Simulation summary

With G0W0@ωB97X-D3(BJ)//ωB97X-D3(BJ), we obtain for gaseous NO2 (name: nitrogen dioxide) (remark: not checked against measurements) a binding energy of the occupied level numbered 7 from the HOMO, degenerate sets counted once of 19.0 eV, a binding energy of the occupied level numbered 8 from the HOMO, degenerate sets counted once of 19.3 eV, a binding energy of the occupied level numbered 9 from the HOMO, degenerate sets counted once of 19.5 eV, a binding energy of the occupied level numbered 10 from the HOMO, degenerate sets counted once of 19.6 eV, a binding energy of the occupied level numbered 11 from the HOMO, degenerate sets counted once of 21.4 eV and a binding energy of the occupied level numbered 12 from the HOMO, degenerate sets counted once of 22.4 eV.
Calculations on the second transition state in the aqueous cleavage of the Si-F bond of Si(OH)3-F by acid hydrolysis with H3O⁺ (6 further explicit waters, etchant at 1 mol/L, associative path; at this point: H transfer) with B3LYP-D4/C-PCM yield a length of the Si–F bond to the leaving group of 1.757 Å and a modulus of the imaginary frequency ωi of 553 cm^-1.
Calculations on substitutional Mo on the Si site near the interface of amorphous SiO₂ on monolayer MoS₂ (5.3 Å into the amorphous SiO2 from interface 2, at a site bonded to 4 O) with HSE06+D3(BJ) (remark: one site in one model; shallow levels aren't counted) yield a stable charge state with the Fermi level at the VBM of monolayer MoS₂ of 1 e and a lowest-energy charge state when the Fermi level is at the conduction band edge of the MoS₂ monolayer of 0.00 e.
With rev-vdW-DF2//r2SCAN+rVV10, we obtain for XeF₂ adsorption on fluorinated rutile-phase SnO₂(110) (4.7 F_t and 4.7 F_br per nm²) (coverage 0.78 per nm², intact) (remark: not checked against measurements; depends on the slab's thickness) an E_ads (negative for stable adsorption) of -0.33 eV.
With DFT (r2SCAN), we obtain for Cr diffusion by exchange with a vacancy in RuTi [Pm3̄m, cubic] (on Ti's site, paired with a vacancy of Ti) (remark: not checked against measurements) an impurity–vacancy binding energy (positive if attractive) of 0.07 eV.
Calculations on the aqueous cleavage of the Si-Si bond of SiF3-SiH2BH3⁻ (a cluster model of boron-doped silicon) by HF (3 further explicit waters, etchant at 1 mol/L) with ωB97M-V/C-PCM//B3LYP-D4 (remark: this method missed its lab check) yield a free energy of the pre-reaction complex with respect to the isolated reactants at 25 °C of 29.8 kJ/mol and a G_rel of the product complex (25 °C, reference: infinitely separated reactants) of -93.5 kJ/mol.
With PBEsol on HSE06 geometries, we obtain for a defect pair of a F-on-O substitution and a H interstitial (F_{O}–Hᵢ) in cubic Y₂O₃ [Ia3̄, cubic] (charge -1, spin 1/2, about C1 symmetry) a total fluorine spin population of 0.01 electrons, a total hydrogen spin population of 0.00 electrons, a total oxygen spin population of 0.38 electrons and a total yttrium spin population of 0.61 electrons.
With rev-vdW-DF2, we obtain for the reaction Ir(MeCp)(chd)* + O* → Ir(cyclo[CH2CHCHCHCHCH])(MeCp)* + OH* on Ir(211) precovered with 7.7 O per nm² (1.82 nm² cell, chd: 1,3-cyclohexadiene) (remark: this method missed its lab check on clean surfaces' barriers; an adsorbate's ring lies on the surface, and has nearly left its metal; an adsorbed state may be short-lived; the barrier may be far too high, as the path may not begin at the reactant's lowest pose) an energy barrier measured from the isolated adsorbed reactants of 1.40 eV.
Calculations on Si–H bond cleavage in SiF₃-H by NH₂O⁻ in aqueous solution (3 further explicit waters, etchant at 1 mol/L, associative path) with PBE0-D3(BJ)/SMD//B3LYP-D4 (remark: this method missed its lab check) yield a Gibbs energy of activation at 25 °C taken as the largest increase from the reactants or any preceding minimum on or off the reaction path of 45.4 kJ/mol and a log10 k (Eyring, per bond, k in s⁻¹, 25 °C, 1 M etchant) of 4.8.
With DFT (r2SCAN), we obtain for an O atom (bonded to 1 In and 3 Zn; to 5 Zn without the defect; 3.77 Å from the defect) at interstitial H (charge -1; as a hydroxyl; nearest metals Zn at 2.5 Å, Zn at 2.5 Å, In at 2.7 Å, In at 2.9 Å and Zn at 3.0 Å) in amorphous In-Zn mixed oxide with a molar In-to-Zn ratio of 1:2 (remark: not checked against measurements; a learned potential made the glass; it may ionize in a larger cell; metals trap two of the electrons, and in HSE06 such forms are almost never as stable as charge +1; includes a lasting rearrangement of the glass; without the cell's charged background, about 0.2 eV higher per unit of positive charge; with the core hole its sign may differ) an initial-state oxygen 1s core-electron binding energy minus its mean value in the film without defects of 0.02 eV and a ΔEB(O 1s, initial state) with respect to the same site in the defect-free cell of -0.55 eV.
Calculations on (101̄0) cleavage through a layer of substitutional Zn on Al sites in AlN [P6₃mc, hexagonal] (wurtzite structure, 1.62 Zn per nm² or 1 per 4 primitive cells of the plane, neutral cell, cut between atomic planes 1.79 Å apart, with Al and N outermost on both sides) with PBEsol on rescaled r2SCAN geometries (remark: not checked against measurements) yield a rigid ΔW_sep per Zn atom (doped minus pure crystal) of -1.44 eV, a rigid-block cohesive strength estimated at the separation of maximum traction in r2SCAN of 40.0 GPa and a relative change in peak traction compared with the pure crystal, estimated at the r2SCAN peak opening of -4.9 %.
With optB86b-vdW on r2SCAN geometries, we obtain for Na diffusion by exchange with a vacancy in Mo₃Al [Pm3̄n, cubic] (on Mo's site, paired with a vacancy of Mo) (remark: not checked against measurements) an impurity–vacancy binding energy (positive if attractive) of 1.43 eV.